| Compound | Space group | Theory | Remark | Result |
|---|---|---|---|---|
| barium indium oxide | C2/m | r²SCAN | - | stiffness matrix element C46 6.7 GPa |
| Li4Sr3Si2N6 | C2/m | r²SCAN | - | stiffness matrix element C46 12.2 GPa |
| YTa2N4 | Cmcm | r²SCAN | - | stiffness matrix element C11 527 GPa; stiffness matrix element C12 162 GPa; stiffness matrix element C13 136 GPa; stiffness matrix element C22 478 GPa; stiffness matrix element C23 190 GPa; stiffness matrix element C33 434 GPa |
| Sr2AgSb | Fm-3m | r2SCAN+rVV10 | - | stiffness matrix element C11 78.6 GPa; stiffness matrix element C12 18.1 GPa; stiffness matrix element C44 22.6 GPa |
| Magnéli phase Ti6O11 | P-1 | r2SCAN+U | - | stiffness matrix element C44 83.9 GPa; stiffness matrix element C55 106 GPa; stiffness matrix element C66 98.8 GPa; stiffness matrix element C14 -11.5 GPa; stiffness matrix element C15 -12.6 GPa; stiffness matrix element C16 -29.9 GPa |
| MgCuAg2 | I4/mmm | r²SCAN | - | stiffness matrix element C11 116 GPa; stiffness matrix element C12 86.5 GPa; stiffness matrix element C13 86.2 GPa; stiffness matrix element C33 104 GPa; stiffness matrix element C44 54.9 GPa; stiffness matrix element C66 52.0 GPa |
| C8H20NiO8 | P-1 | r2SCAN+rVV10 | - | stiffness matrix element C24 17.7 GPa; stiffness matrix element C25 16.2 GPa; stiffness matrix element C26 1.9 GPa; stiffness matrix element C34 29.8 GPa; stiffness matrix element C35 27.6 GPa; stiffness matrix element C36 20.8 GPa |
| AgAu6Al2 | Amm2 | r²SCAN | - | stiffness matrix element C44 13.5 GPa; stiffness matrix element C55 34.5 GPa; stiffness matrix element C66 36.3 GPa |
| Mg4Ni2In3 | C2/m | r²SCAN | - | stiffness matrix element C46 -10.2 GPa |
| Cr4N | I41md | r²SCAN | - | stiffness matrix element C11 234 GPa; stiffness matrix element C12 58.1 GPa; stiffness matrix element C13 37.1 GPa; stiffness matrix element C33 304 GPa; stiffness matrix element C44 92.4 GPa; stiffness matrix element C66 65.8 GPa |
| Y4AlSe3 | Pm-3m | r²SCAN | - | stiffness matrix element C11 177 GPa; stiffness matrix element C12 20.6 GPa; stiffness matrix element C44 30.4 GPa |
| CaMnGe2O7 | C2 | r2SCAN+U | - | stiffness matrix element C11 250 GPa; stiffness matrix element C12 75.0 GPa; stiffness matrix element C13 112 GPa; stiffness matrix element C22 159 GPa; stiffness matrix element C23 111 GPa; stiffness matrix element C33 244 GPa |
| Mg3Cu8Sn | R3m | r²SCAN | - | stiffness matrix element C11 179 GPa; stiffness matrix element C12 77.2 GPa; stiffness matrix element C13 72.4 GPa; stiffness matrix element C33 185 GPa; stiffness matrix element C44 36.3 GPa; stiffness matrix element C14 -9.4 GPa |
| DyAuIn | P-62m | r²SCAN | - | stiffness matrix element C11 158 GPa; stiffness matrix element C12 56.2 GPa; stiffness matrix element C13 84.3 GPa; stiffness matrix element C33 101 GPa; stiffness matrix element C44 63.8 GPa |
| CoNi3Si4 | P21/m | r²SCAN | - | stiffness matrix element C44 131 GPa; stiffness matrix element C55 150 GPa; stiffness matrix element C66 147 GPa; stiffness matrix element C15 -0.1 GPa; stiffness matrix element C25 -0.2 GPa; stiffness matrix element C35 2.2 GPa |
| Ca2CuGa2 | C2/m | r²SCAN | - | stiffness matrix element C44 34.5 GPa; stiffness matrix element C55 24.2 GPa; stiffness matrix element C66 29.7 GPa; stiffness matrix element C15 -3.1 GPa; stiffness matrix element C25 6.6 GPa; stiffness matrix element C35 -2.8 GPa |
| SrNiPd2In4 | R-3m | r²SCAN | - | stiffness matrix element C11 137 GPa; stiffness matrix element C12 62.4 GPa; stiffness matrix element C13 36.6 GPa; stiffness matrix element C33 77.3 GPa; stiffness matrix element C44 29.1 GPa; stiffness matrix element C14 -17.9 GPa |
| Lu2W3O12 | C2/c | r²SCAN | - | stiffness matrix element C11 171 GPa; stiffness matrix element C12 33.6 GPa; stiffness matrix element C13 64.7 GPa; stiffness matrix element C22 135 GPa; stiffness matrix element C23 65.0 GPa; stiffness matrix element C33 155 GPa |
| kaolinite (Al2Si2O5(OH)4) | - | r2SCAN+rVV10 | - | stiffness matrix element C24 6.4 GPa; stiffness matrix element C25 -2.7 GPa; stiffness matrix element C26 -1.1 GPa; stiffness matrix element C34 4.4 GPa; stiffness matrix element C35 -1.2 GPa; stiffness matrix element C36 -0.2 GPa |
| MgPdTeO6 | P-31c | r²SCAN | - | stiffness matrix element C11 308 GPa; stiffness matrix element C12 114 GPa; stiffness matrix element C13 71.1 GPa; stiffness matrix element C33 152 GPa; stiffness matrix element C44 59.3 GPa; stiffness matrix element C15 -13.2 GPa |
| Ca2Ag2In | C2/c | r²SCAN | - | stiffness matrix element C11 73.9 GPa; stiffness matrix element C12 34.0 GPa; stiffness matrix element C13 40.0 GPa; stiffness matrix element C22 66.5 GPa; stiffness matrix element C23 37.1 GPa; stiffness matrix element C33 69.7 GPa |
| AgNbS3 | P-1 | r2SCAN+rVV10 | - | stiffness matrix element C11 199 GPa; stiffness matrix element C12 27.3 GPa; stiffness matrix element C13 25.0 GPa; stiffness matrix element C22 103 GPa; stiffness matrix element C23 19.3 GPa; stiffness matrix element C33 42.6 GPa |
| BaSr2TiO5 | Immm | r²SCAN | - | stiffness matrix element C11 230 GPa; stiffness matrix element C12 55.1 GPa; stiffness matrix element C13 75.9 GPa; stiffness matrix element C22 215 GPa; stiffness matrix element C23 54.1 GPa; stiffness matrix element C33 235 GPa |
| Y4CoIn3 | P4/mmm | r²SCAN | - | stiffness matrix element C11 96.9 GPa; stiffness matrix element C12 44.3 GPa; stiffness matrix element C13 53.0 GPa; stiffness matrix element C33 91.7 GPa; stiffness matrix element C44 51.0 GPa; stiffness matrix element C66 46.5 GPa |
| C6H4Cu2N4S2 | P21/c | r2SCAN+rVV10 | - | stiffness matrix element C44 10.8 GPa; stiffness matrix element C55 10.0 GPa; stiffness matrix element C66 5.5 GPa; stiffness matrix element C15 13.5 GPa; stiffness matrix element C25 0.4 GPa; stiffness matrix element C35 -2.6 GPa |
| dilithium cuprate | C2/m | r²SCAN | - | stiffness matrix element C46 7.1 GPa |
| Zr7Bi2 | P-62m | r²SCAN | - | stiffness matrix element C11 147 GPa; stiffness matrix element C12 92.7 GPa; stiffness matrix element C13 70.1 GPa; stiffness matrix element C33 111 GPa; stiffness matrix element C44 58.4 GPa |
| La2Rh3PdGe4 | P-4m2 | r²SCAN | elastically unstable | stiffness matrix element C11 189 GPa; stiffness matrix element C12 81.6 GPa; stiffness matrix element C13 120 GPa; stiffness matrix element C33 180 GPa; stiffness matrix element C44 53.2 GPa; stiffness matrix element C66 -1.7 GPa |
| FeIr5Al6 | Cmmm | r²SCAN | - | stiffness matrix element C44 148 GPa; stiffness matrix element C55 149 GPa; stiffness matrix element C66 142 GPa |
| Ca2RhCuGa | Imm2 | r²SCAN | - | stiffness matrix element C44 23.7 GPa; stiffness matrix element C55 43.4 GPa; stiffness matrix element C66 23.4 GPa |
| Ba2InSbTe5 | Cmc21 | r2SCAN+rVV10 | - | stiffness matrix element C44 14.8 GPa; stiffness matrix element C55 29.1 GPa; stiffness matrix element C66 18.4 GPa |
| RuO(SO4) | C2/c | r²SCAN | - | stiffness matrix element C46 -13.6 GPa |